DFT results

- CoPtCu5 (space group Cm), +2% biaxial strain in the (001) plane, other dimensions held: PBEsol electronic DOS in a window of about ±0.2 eV centered on the Fermi energy 0.738 states/eV per atom, electron spin polarization in an energy window around E_F -55.30 %, largest on-site spin moment 1.656 μB, strain-induced change in total energy 11.79 meV atom⁻¹, mean biaxial stress (tension positive) 7.527 GPa
- CuIrMnTi (space group P42/mmc): r2SCAN+rVV10 (remark: doubtful) electronic DOS in a window of about ±0.2 eV centered on the Fermi energy 0.413 states/eV per atom, electron spin polarization in an energy window around E_F -79.20 %, largest on-site spin moment 3.519 μB
- GaPd2Ba (space group R-3m), -1.5% isotropic strain within the (0001) plane: TASK electronic DOS in a window of about ±0.2 eV centered on the Fermi energy 0.419 states/eV per atom, average v_F 5.819 10⁵ m/s
- W2Ti (space group Fd-3m): PBEsol electronic DOS in a window of about ±0.2 eV centered on the Fermi energy 0.438 states/eV per atom
- SnSeTe (space group C2/m): HSE06 (remark: doubtful: the average over energy may be far from the value at the Fermi level itself, and can even change the other way) electronic DOS in a window of about ±0.2 eV centered on the Fermi energy 0.290 states/eV per atom
- InMnF6 (space group R-3m): PBEsol+SOC electronic DOS in a window of about ±0.2 eV centered on the Fermi energy 0.163 states/eV per atom, largest on-site spin moment 2.499 μB, largest absolute orbital contribution to an atom's magnetic moment 0.022 μB
- GaZr5HfSb2 (space group Amm2), -3% isotropic strain within the (001) plane: r2SCAN+SOC electronic DOS in a window of about ±0.2 eV centered on the Fermi energy 0.322 states/eV per atom, strain-induced change in total energy 27.40 meV atom⁻¹, mean biaxial stress (tension positive) -6.839 GPa
- Cu6LaAs2 (space group P4/mmm): WC electronic DOS in a window of about ±0.2 eV centered on the Fermi energy 0.373 states/eV per atom
- RuIr3 (space group Pm-3m), on the lattice of ZrIr3: r2SCAN electronic DOS in a window of about ±0.2 eV centered on the Fermi energy 1.071 states/eV per atom, average v_F 5.998 10⁵ m/s
- FeRh4Zn2Sn (space group P4/mmm): LDA electronic DOS in a window of about ±0.2 eV centered on the Fermi energy 0.261 states/eV per atom, electron spin polarization in an energy window around E_F -20.77 %, Hill shear modulus 90.80 GPa, Young's modulus (Voigt–Reuss–Hill average) 240.0 GPa, elastic stiffness c11 361.3 GPa, elastic stiffness c12 127.4 GPa
- La4CoBi2 (space group I4/mmm): LDA electronic DOS in a window of about ±0.2 eV centered on the Fermi energy 0.887 states/eV per atom
- Fe3CuO (space group Pm-3m): r2SCAN electronic DOS in a window of about ±0.2 eV centered on the Fermi energy 0.753 states/eV per atom, electron spin polarization in an energy window around E_F -59.01 %, Hill shear modulus 57.68 GPa, Young's modulus (Voigt–Reuss–Hill average) 148.7 GPa, elastic stiffness c11 232.0 GPa, elastic stiffness c12 60.27 GPa
- Ga2PtLa (space group Cmmm), -3% isotropic strain within the (010) plane: r2SCAN electronic DOS in a window of about ±0.2 eV centered on the Fermi energy 0.482 states/eV per atom, strain-induced change in total energy 24.95 meV atom⁻¹, mean biaxial stress (tension positive) -6.331 GPa
- Ga6NiSr (space group P4/mmm): r2SCAN+SOC electronic DOS in a window of about ±0.2 eV centered on the Fermi energy 0.251 states/eV per atom
- purple plague (Al2Au) (space group Fm-3m), +1% isotropic strain within the (111) plane: BEEF-vdW electronic DOS in a window of about ±0.2 eV centered on the Fermi energy 0.312 states/eV per atom, average v_F 10.74 10⁵ m/s, strain-induced change in total energy 1.432 meV atom⁻¹, mean biaxial stress (tension positive) 1.486 GPa
- Ta2Nb5 (space group C2/m): LAK electronic DOS in a window of about ±0.2 eV centered on the Fermi energy 1.302 states/eV per atom
- Al4Cu2Rh (space group Cmmm): MS-PBEl electronic DOS in a window of about ±0.2 eV centered on the Fermi energy 0.239 states/eV per atom
- ordered Nb0.25Ta0.75B (space group Pmm2): r2SCAN electronic DOS in a window of about ±0.2 eV centered on the Fermi energy 0.202 states/eV per atom
- Al4GaY2Si (space group Amm2), -0.75% isotropic strain within the (001) plane: r2SCAN electronic DOS in a window of about ±0.2 eV centered on the Fermi energy 0.210 states/eV per atom, strain-induced change in total energy 0.579 meV atom⁻¹, mean biaxial stress (tension positive) -0.605 GPa
- SnCoCuAg (space group Pmmm): LAK electronic DOS in a window of about ±0.2 eV centered on the Fermi energy 0.701 states/eV per atom, average v_F 3.443 10⁵ m/s
- PdCo (space group R-3m), P = 3 GPa: PBEsol electronic DOS in a window of about ±0.2 eV centered on the Fermi energy 1.075 states/eV per atom, average v_F 3.614 10⁵ m/s, electron spin polarization in an energy window around E_F -73.40 %, largest on-site spin moment 1.871 μB, E_MAE (easy axis > 0) 0.144 meV atom⁻¹, uniaxial magnetocrystalline anisotropy constant K_u (positive for easy axis) 1.834 MJ/m³ [measured: PdCo (phase not stated) at ambient pressure: ordered moment 2 μB (for Co, neutron diffraction)]
- Y5N (space group R-3m): r2SCAN-L electronic DOS in a window of about ±0.2 eV centered on the Fermi energy 1.080 states/eV per atom
- Cu3Au-type InNi3, sheared by +1.8% between the [110] and [001] axes: PBEsol+SOC electronic DOS in a window of about ±0.2 eV centered on the Fermi energy 1.048 states/eV per atom, largest on-site spin moment 0.249 μB, largest absolute orbital contribution to an atom's magnetic moment 0.021 μB
- TaTiGe2Si2 (space group F222): PBEsol electronic DOS in a window of about ±0.2 eV centered on the Fermi energy 0.290 states/eV per atom, Hill shear modulus 115.5 GPa, Young's modulus (Voigt–Reuss–Hill average) 279.3 GPa, Poisson's ratio (Voigt–Reuss–Hill average) 0.209, isotropic aggregate V_P 6.250 km s⁻¹, isotropic aggregate V_S 3.791 km s⁻¹